| compound | system | method | remark | activation barrier (from the adsorbed state) [eV] | transition-state energy (relative to the separated reactants) [eV] |
|---|---|---|---|---|---|
| pristine (100) surface of TiN | reaction SiMe2(tBu)(NMe2) → C8H20NSi* + H* (by C-H scission, with the H going to the surface's N; SiMe2(tBu)(NMe2) = (tert-butyl)(dimethylamino)dimethylsilane), 1.16 nm² periodic slab model | optB88-vdW//r2SCAN+rVV10 | r2SCAN+rVV10 missed its lab check on barriers | 1.20 | 0.14 |